First-principles data

(101) surface of α-cristobalite SiO₂ with a single-silanol density of 4.9 nm⁻², intact adsorbed InEt3, 0.61 nm⁻² coverage
functional: r2SCAN on r2SCAN+rVV10 geometries
adsorbate-induced VL shift vs. the surface before adsorption: -0.03 eV